Calculated properties

Calculations on NiTeSe (Pnma) with GGA-PBEsol yield a net magnetization of 0.00 Bohr magnetons per atom.
With r2SCAN meta-GGA, we obtain for Ba2AlNbO6 (Fm-3m) a net magnetization of 0.00 Bohr magnetons per atom.
Calculations on Zn4TeO7 (F-43m) with r2SCAN meta-GGA yield a net magnetization of 0.00 Bohr magnetons per atom.
With r2SCAN meta-GGA, we obtain for Ge2B2O7 (C2/m) a net magnetization of 0.00 Bohr magnetons per atom.
With r2SCAN meta-GGA, we obtain for CaMg3Co2H12 (calcium magnesium cobalt hydride) (P-4m2) a net magnetization of 0.00 Bohr magnetons per atom.
With r2SCAN meta-GGA, we obtain for ZnGa4As4S (R3m) a net magnetization of 0.00 Bohr magnetons per atom.
With r2SCAN meta-GGA, we obtain for BeIn2S4 (Pnma) a net magnetization of 0.00 Bohr magnetons per atom.
With r2SCAN meta-GGA, we obtain for NaBa4Y2B8O18IBr2 (P4_2nm) a net magnetization of 0.00 Bohr magnetons per atom.